DFT results

* a-In–Ga–Zn–O with cation ratio In:Ga:Zn = 4:2:3, O atom (bonded to 1 In, 1 Ga and 2 Zn; 3.30 Å from the defect) at an O vacancy (charge 0; the missing O was bonded to 3 In and 1 Zn; nearest metals In at 1.8 Å, Zn at 1.8 Å, In at 2.5 Å, In at 3.1 Å and Zn at 3.6 Å): LAK on r2SCAN geometries (remark: such values missed their lab check; a learned potential made the glass) quadrupole coupling C_Q of ¹⁷O -2.13 MHz